DFT results

## amorphous SiO2 surface with an OH density of 4.1 nm⁻², reaction O-H* + HfCl4 → O-HfCl3* + HCl at a full inhibitor layer of (dimethylamino)trimethylsilane (bound by SiMe3(NMe2) + H* → SiC3H9* + C2H7N; 2.8 per nm²), less one molecule per cell,, 1.45 nm² surface unit cell
optB88-vdW//r2SCAN+rVV10 results
remark: not checked against measurements; one patch of a glass that a learned potential made; the slab has a lower form
transition-state energy (relative to the separated reactants): -0.33 eV
activation barrier (from the adsorbed state): 0.62 eV
shift of the transition-state energy by the inhibitor (inhibited less uninhibited surface, each at its best site): 0.36 eV
reaction energy (from the separated reactants to the adsorbed products): -0.64 eV
reaction energy (from the separated reactants to the separated products): -0.18 eV

## clean (0001) facet of Ru, reaction [C3H8N]* + HfCp(NMe2)3 → NMe2* + [C3H8N]Hf(C5H5)(NMe2)2* (HfCp(NMe2)3 = (cyclopentadienyl)tris(dimethylamido)hafnium) at a full inhibitor layer of trimethylamine (bound by NMe3 → C3H8N* + ½ H2; 3.2 per nm²), less one molecule per cell,, 1.57 nm² surface unit cell
rev-vdW-DF2//r2SCAN+rVV10 results
remark: not checked against measurements; an unconfirmed saddle
transition-state energy (relative to the separated reactants): 1.11 eV
activation barrier (from the adsorbed state): 1.99 eV

## clean (110) facet of W, reaction SiH3(NiPr2) → SiH2(NiPr2)* + H* (SiH3(NiPr2) = (diisopropylamino)silane) at a full inhibitor layer of aniline (bound by aniline → C6H6N* + ½ H2; 2.0 per nm²), 1.48 nm² surface unit cell
optB88-vdW//r2SCAN+rVV10 results
remark: not checked against measurements
transition-state energy (relative to the separated reactants): -3.07 eV
activation barrier (from the adsorbed state): 0.02 eV
reaction energy (from the separated reactants to the adsorbed products): -3.41 eV

## amorphous Al2O3 surface with an OH density of 7.2 nm⁻², reaction [CHO2]* + MoCl5 → Cl* + [CHO2]MoCl4* at a full inhibitor layer of HCOOH (bound by HCOOH + OH* → CHO2* + H2O; 4.5 per nm²), less one molecule per cell,, 1.11 nm² surface unit cell
optB88-vdW//r2SCAN+rVV10 results
remark: not checked against measurements; one patch of a glass that a learned potential made; the slab has a lower form
transition-state energy (relative to the separated reactants): -0.12 eV
activation barrier (from the adsorbed state): 1.45 eV